Ca0.25Sr0.75V4O9 (P4/n), random alloy | r²SCAN+U | average magnitude of the local V spin moment (atomic spheres) 0.70 Bohr magnetons
BaSr2V2O8 (R-3m), (10-11) surface plane, half a plane of Ba termination above Sr, from the bulk band edges | HSE06 | ionization potential (IP) 5.68 eV
Pr4NS3Cl3 (P63mc), (21-30) surface plane, Cl (out of SCl) termination above SCl (out of PrNSCl), half a plane of Pr, half a plane of Pr, SCl, half a plane of Pr, PrN (out of PrNSCl), S (out of SCl) and SCl, from the bulk band edges | r2SCAN (remark: 4f levels left out) | conduction band minimum below the vacuum level 2.62 eV
VSbO5 (C2/c), (11-1) surface plane, half a plane of Sb termination above O | r2SCAN | E − E_VBM of occupied surface states 0.48 eV | mean in-plane tensile surface stress -0.1 N/m
(GaxAg1−x)2O3 (x = 0.875) (C2/m), chemically disordered alloy | r2SCAN | mixing enthalpy 44.0 meV per atom | regular-solution coefficient of the mixing energy 1.006 eV per shared site | total spin moment per atom 0.00 μB/atom | calculated density 6.07 g/cm³ | deviation from Vegard's law, (V − V_Vegard)/V_Vegard -0.1 %
CsAuF6 (R-3), (11-20) surface plane, F termination above F and F, from the bulk band edges | HSE06 | ionization potential (IP) 10.52 eV
NdSeF (P4/nmm), (111) surface plane, Nd termination above Se, from the bulk band edges | r2SCAN (remark: 4f levels left out) | conduction band minimum below the vacuum level 3.14 eV
In6MoO12 (R-3), (11-20) surface plane, In termination above O, O, In and O, from the bulk band edges | HSE06 | ionization potential (IP) 6.73 eV